Ba8Cu3Pd3Zn2 (P1); HSE06; mean density of states in a window of roughly ±0.4 eV centred on EF 0.584 states/eV per atom
ZnSnCl6 (P312); MACE-MPA-0 (machine-learned potential) (remark: without LO-TO splitting); ω_max(Γ) 303 1/cm
CaY3Al8 (R3m); WC; calculated energy band gap 0.00 eV
Zr2TiWN4 (C2/m), -1.5% biaxial strain in the (100) plane; PET-OMat-S (machine-learned potential); V/N 10.8 A^3/atom